With r²SCAN, we obtain for BaMn3NiAs3 in P4/nmm a ΔEf of -0.7 eV/atom. Calculations on RbNbO3 in Cc with r²SCAN yield a ΔEf of -2.7 eV/atom. With r2SCAN+rVV10, we obtain for GdNbSiN4 in Ama2 (remark: the magnetic order is undecided) a maximum local magnetic moment of 6.90 μ_B, a magnetisation μ0M of 0.00 T and an energy gain of the FM state over the most stable alternative spin configuration of 0.0 meV per magnetic atom. With r²SCAN, we obtain for FeCoAl3 in P4/mmm a ΔEf of -0.3 eV/atom. With r²SCAN, we obtain for Cr2Ga3Si in Cmcm a maximum local magnetic moment of 2.31 μ_B, a magnetisation μ0M of 0.00 T, a magnitude of the spin polarization at the Fermi level of 0.00 % and an energy gain of the FM state over the most stable alternative spin configuration of -121 meV per magnetic atom. Calculations on ordered CuIn0.5Ga0.5S2 in I-42m with r²SCAN yield a V/N of 20 Å3/atom. Calculations on BaMn2N2 in I4/mmm with HSE06 yield a calculated direct gap Eg^dir of 1.34 eV. Calculations on CaCd7Al4As4S8 in R3m (gap: HSE06, wavelength: 589, thickness: 500) with r2SCAN+rVV10 with independent particles and HSE06's gap yield a polarization anisotropy of the absorption onset of 0.36 eV, an abs. coeff. (589 nm) of 0.36 per μm, a theoretical maximum solar cell efficiency for a film 500 nm thick of 16.8 % and a high-frequency dielectric constant ε∞ in the independent-particle approximation of 6.09. Calculations on Rh2CoIn (221) in Fm-3m with r²SCAN yield a γ_surf of 1.9 J/m^2. With r²SCAN, we obtain for Y2RuO5 in P63/mmc a calculated direct gap Eg^dir of 0.80 eV. With r²SCAN, we obtain for Mn2Co2Al4B in P4/mmm a ΔEf of -0.3 eV/atom. Calculations on Ca2TaCrC2N2 in P63/mmc with r²SCAN yield a ρ_calc of 6.38 g/cc, an energy above the convex hull of competing phases of 121 meV/atom, an E_coh per atom of 5.79 eV/atom and a D(EF) of 0.28 per eV per atom. Calculations on LiSc2VN4 in P21/c (no spin) with r²SCAN yield a ΔEf of -1.5 eV/atom. Calculations on tetragonal TlInTe2 in I4/mcm with r2SCAN+rVV10 yield a ρ_calc of 7.27 g/cc, an energy above the convex hull of competing phases of -78 meV/atom and an E_coh per atom of 2.98 eV/atom. Calculations on NaYbSiO4 in Pnma with r²SCAN yield an energy to release solid SiO2 of 0.99 eV per formula unit of SiO₂. With r²SCAN, we obtain for Ti4FeC3 in Pmma (remark: the magnetic order is undecided) a net magnetization of 0.2 Bohr magnetons per atom. With r²SCAN, we obtain for LiBe4N3 in P21 a net magnetization of 0.0 Bohr magnetons per atom. Calculations on MoRh2 in Cmcm with r²SCAN yield a V/N of 14 Å3/atom. Calculations on Ru2VO5 in P-1 with r2SCAN+U (remark: the magnetic order is undecided) yield a maximum local magnetic moment of 0.78 μ_B, a magnetisation μ0M of 0.06 T, a magnitude of the spin polarization at the Fermi level of 100 % and an energy gain of the FM state over the most stable alternative spin configuration of -16 meV per magnetic atom. Calculations on Sn3BN5 in P2/m with r²SCAN yield a net magnetization of 0.0 Bohr magnetons per atom. Calculations on NiNb2N4 in P1 with r²SCAN yield a ρ_calc of 6.24 g/cc, an energy above the convex hull of competing phases of 183 meV/atom and an E_coh per atom of 5.88 eV/atom. Calculations on MgScAlHfO6 (10-17) in R3 with r²SCAN yield a γ_surf of 1.6 J/m^2. Calculations on Ni2Sb2Te5 in R-3m with r2SCAN+rVV10 yield a net magnetization of 0.0 Bohr magnetons per atom. Calculations on CaPb2SnPo2Te2 (100) in Pmmm with r2SCAN+rVV10 yield a γ_surf of 0.4 J/m^2. With r²SCAN, we obtain for In4C in P-3 a ΔEf of 0.0 eV/atom. With r²SCAN, we obtain for Be23Si5N22 (10-1) in Pm (remark: may be polar) a γ_surf of 2.0 J/m^2. With PBEsol, we obtain for Ni3Pd5Cu4 in P4/mmm a V/N of 13 Å3/atom. With r²SCAN, we obtain for Ba2CuZrN3 in P-1 a net magnetization of 0.0 Bohr magnetons per atom. Calculations on Sr3Fe3N5 in P-1 with HSE06 yield a calculated band gap of 2.1 eV. With r²SCAN, we obtain for V3CoGaN in P213 a ΔEf of -0.7 eV/atom. Calculations on BiSbO2Se in I4mm with HSE06 yield a calculated band gap of 1.8 eV. With r2SCAN+U, we obtain for ordered Rb0.5Li0.5FeO2 in P21 a ΔEf of -1.8 eV/atom.